Calculated properties

When lead replacing indium (Pb_In) (site 2 of 2) in monoclinic In2GaP3 in P2_1 (1 in every 8 substituted) is calculated with HSE06 (remark: doubtful: it includes the strain energy of another functional's geometry), the substitution energy E_sub is 1.89 eV.

We ran r2SCAN on aluminum replacing iron (Al_Fe) in tetragonal Ta3W2Fe in P4/mmm (1 in every 4 substituted) and found that its substitution energy E_sub is -0.36 eV.

We ran PBEsol on potassium replacing strontium (K_Sr) in tetragonal Sr2PdAg in P4/mmm (1 in every 16 substituted) and found that its substitution energy E_sub is 1.14 eV.

We ran PET-OMAD-S (machine-learned potential) on bismuth replacing antimony (Bi_Sb) (site 2 of 2) in hexagonal CaSb in P-62m (1 in every 18 substituted) and found that its substitution energy E_sub is 0.30 eV.

We ran MACE-MPA-0 (machine-learned potential) on titanium replacing neptunium (Ti_Np) in cubic NpN in Fm-3m (1 in every 16 substituted) and found that its substitution energy E_sub is -0.56 eV.

We ran SevenNet-0 (machine-learned potential) on arsenic replacing cobalt (As_Co) in trigonal Co2AlSi2 in P-3m1 (1 in every 12 substituted) and found that its substitution energy E_sub is 2.65 eV.

When Bi substituting for Ru in RuSn2 in I4/mcm (1 in 8) is calculated with r2SCAN, the substitution energy E_sub is 2.30 eV.

When Hf substituting for Sc in ScNi2Ag in P4/mmm (1 in 8) is calculated with r2SCAN+SOC (remark: doubtful: it includes the strain energy of another functional's geometry), the substitution energy E_sub is 0.52 eV.